DFT results

r2SCAN run on (112)-oriented Ti6TaRh5 surface in P4/mmm, #123 finished: specific surface energy = 2.09 J/m2
Boltzmann equation in the hybrid HSE06 run on kesterite Ag2ZnSnTe4 finished: off-diagonal share of the lattice thermal conductivity at room temperature in an HSE06 BTE calculation = 3.98 %, κL,max/κL,min at room temperature (HSE06, BTE) = 1.03, phonon thermal conductivity κph in the direction where it is lowest, from the Boltzmann equation with HSE06 at room temperature = 1.83 W/(m·K), average phonon linewidth-to-frequency ratio at room temperature from the Boltzmann transport equation with HSE06 = 3.27 %, HSE06 lattice thermal conductivity κ_lat at room temperature, averaged over x, y and z = 1.9 W/(m·K)
rev-vdW-DF2 run on AsTe2 in C2/m, #12 finished: volume = 29.0 Å³/atom
HSE06, on the structure from r2SCANh, of the electrons alone, at long wavelengths run on delafossite-type CuNbN2 finished: HSE06 refractive index = 3.434, HSE06-calculated refractive-index anisotropy Δn = 0.564
r2SCAN+rVV10 run on Cs2In7Sb in P-4m2 finished: shear modulus of elasticity = 13 GPa, Young modulus = 34 GPa
r2SCAN run on Sc3Hf2N4 in C2/m, #12 finished: ΔHf = -1.90 eV atom⁻¹
r2SCAN run on RuTaO4 in I41md finished: B0 = 253 GPa
rev-vdW-DF2 run on InSe3 in P1, #1 finished: mass per unit volume = 5.07 g/cm3, formation energy with respect to competing phases = 57 meV per atom